Calculated properties

| Compound | Symmetry | Theory | Electronic DOS in a window of about ±0.4 eV centered on the Fermi energy [states/eV per atom] | Mixing enthalpy with respect to Imm2 Li5AgCu and Imm2 Li5ZnCu [meV atom⁻¹] |
|---|---|---|---|---|
| Li10ZnAgCu2 | C2 | r²SCAN | 0.336 | -4.715 |